Calculated properties

compound & space group & theory & volume [Å³ per atom] \\
\hline
ScPt$_{6}$In & P4/mmm & PET-OMAD-S (machine-learned potential) & 15.6 \\
PtNi$_{5}$ & P4/mmm & PBEsol & 11.3 \\